Computed values

r2SCAN meta-GGA gives Mn4TiZr in R3m a volume of 15.4 Å3/atom.

r2SCAN meta-GGA gives La6Mg5In in Cmmm a resistivity × MFP, worst axis of 24.5 ×10⁻¹⁶ Ω m².

r2SCAN meta-GGA predicts that CGaV2 in R3m has a C 2p PDOS per atom integrated over occupied states of 3.3 and an occupied C 2p band center relative to the Fermi level of -4.70 eV.

r2SCAN meta-GGA predicts that BiGaPd5 in P4/mmm (remark: metallic, and in good metals electrons carry most of the heat) has a B/G of 2.88, a longitudinal sound velocity vL of 4.28 km s⁻¹, a S-wave velocity VS of 2.08 km s⁻¹, a mean sound velocity vm of 2.34 km s⁻¹, a Debye temperature θD of 270 K and an amorphous limit of the lattice thermal conductivity of 0.71 W/m·K.

r2SCAN meta-GGA predicts that Ta2RhPd6 in C2/m has an average QTAIM charge of Ta of 1.56 e, an average QTAIM charge of Rh of -0.56 e and an average QTAIM charge of Pd of -0.43 e.

r2SCAN meta-GGA gives AlIn3Mg6 in P-3m1 an abs. cross section per particle volume (small sphere in water, 400–700 nm) of 5.2 μm²/μm³ and an abs. cross section per particle volume (small sphere in water, 700–1350 nm) of 1.2 μm²/μm³.

r2SCAN meta-GGA gives Li3Mg2O6Sb in C2/m a conduction-band effective mass along the bc-plane normal of 0.51 mₑ, an electron effective mass along b of 0.52 mₑ and an electron effective mass me* along the c direction of 0.68 mₑ.

r2SCAN meta-GGA predicts that AsNi5Zn2 in I4/mmm has an intensity reflection coefficient at 450 nm of 47 %, an intensity reflection coefficient at 550 nm of 59 %, an intensity reflection coefficient at 633 nm of 65 % and an intensity reflection coefficient at 650 nm of 66 %.

r2SCAN meta-GGA gives TaCoGe in Pnma an average volume of tantalum atoms by Bader partitioning of 14.1 Å3, an average volume of cobalt atoms by Bader partitioning of 12.1 Å3 and an average volume of germanium atoms by Bader partitioning of 15.2 Å3.

r2SCAN meta-GGA predicts that Ba2O7SrTi2 in I4/mmm has an average QTAIM charge of Ba of 1.54 e, an average QTAIM charge of Sr of 1.64 e, an average QTAIM charge of Ti of 2.32 e and an average QTAIM charge of O of -1.34 e.

r2SCAN meta-GGA predicts that Pd8Se in I4/mmm has a palladium 4d density of states at the Fermi energy per eV per palladium atom of 1.32 and a selenium 4p density of states at the Fermi energy per eV per selenium atom of 0.65.

r2SCAN meta-GGA gives CeMn2Si2 in I4/mmm an intensity reflection coefficient at 450 nm of 48 %, an intensity reflection coefficient at 550 nm of 49 %, an intensity reflection coefficient at 633 nm of 49 % and an intensity reflection coefficient at 650 nm of 48 %.

r2SCAN meta-GGA predicts that In2Na2S6Si in Cc has an average volume of sodium atoms by Bader partitioning of 10.4 Å3, an average volume of indium atoms by Bader partitioning of 18.3 Å3, an average volume of silicon atoms by Bader partitioning of 5.6 Å3 and an average volume of sulfur atoms by Bader partitioning of 35.4 Å3.

r2SCAN meta-GGA predicts that Ag3Ca3Pd2 in P-62m has an abs. cross section per particle volume (small sphere in water, 400–700 nm) of 33 μm²/μm³ and an abs. cross section per particle volume (small sphere in water, 700–1350 nm) of 7.2 μm²/μm³.

r2SCAN+rVV10 predicts that Cl5InNp in C2/c has a volume of 29.9 Å3/atom.

r2SCAN+rVV10 gives SSeTeY2 in C2/m an average QTAIM charge of Y of 1.96 e, an average QTAIM charge of Te of -1.29 e, an average QTAIM charge of Se of -1.27 e and an average QTAIM charge of S of -1.36 e.

r2SCAN meta-GGA gives La2PdSn4 in Amm2 a Drude plasma energy ħΩ_p of 3.60 eV, a vF,rms of 5.96 ×10⁵ m/s, a ρ·λ of 24.0 ×10⁻¹⁶ Ω m², a minimum plasma frequency of 2.45 eV, a maximum Drude plasma frequency of 4.15 eV and a resistivity × MFP along the best axis of 19.4 ×10⁻¹⁶ Ω m².

r2SCAN+rVV10 predicts that Sb10Se3 in R-3m has a compression modulus of 39 GPa.

r2SCAN meta-GGA predicts that Nb2Ni4Zn3 in P-3m1 has an abs. cross section per particle volume (small sphere in water, 400–700 nm) of 9.9 μm²/μm³ and an abs. cross section per particle volume (small sphere in water, 700–1350 nm) of 4.7 μm²/μm³.

r2SCAN+rVV10 predicts that C22H10F6 in P2_1/c has a volume of 10.1 Å3/atom.

r2SCAN+rVV10 gives BiSc5Te4 in Immm an average volume of bismuth atoms by Bader partitioning of 39.6 Å3, an average volume of scandium atoms by Bader partitioning of 12.6 Å3 and an average volume of tellurium atoms by Bader partitioning of 38.0 Å3.

r2SCAN meta-GGA predicts that Cu6MgY12 in Im-3 has an Y 4d PDOS per atom integrated over occupied states of 2.1, an occupied Y 4d band center relative to the Fermi level of -1.27 eV, a Cu 3d PDOS per atom integrated over occupied states of 9.7 and an occupied Cu 3d band center relative to the Fermi level of -3.45 eV.

r2SCAN meta-GGA gives B3KO6Zn in P-1 a density of states effective mass for electrons of 0.59 mₑ, an effective density of states at the conduction band edge at 300 K of 1.1e+19 per cm³, a CB1–CB2 separation of 2.32 eV, a hole effective mass mh* of 4.2 mₑ, a DOS effective mass m*_DOS (holes) of 7.2 mₑ and a NV (300 K) of 4.8e+20 per cm³.

r2SCAN meta-GGA predicts that Mg3N6Ti2V in P-1 has a me* of 2.30 mₑ.